First-principles data

Calculations on SrIrInGa (R3m) with DFT (r2SCAN) yield an interband ε2 (3 eV) of 4.6 and an interband ε2 (5 eV) of 5.9.